Calculated properties

[r2SCAN] O-deficient site (V_O) with added N close to the a-Hf0.5Zr0.5O2/a-SiO2 interface, 1.2 Å deep in a-Hf0.5Zr0.5O2, measured from interface 1 (remark: one site in one model; a metastable level in HSE06; the defect moves or rebonds away from this site; includes a wider rearrangement of the stack; an unsure charge correction; the same calculation in HSE06 missed its lab check): +4/+3 CTL referenced to the VBM of amorphous Hf0.5Zr0.5O2 = 1.66 eV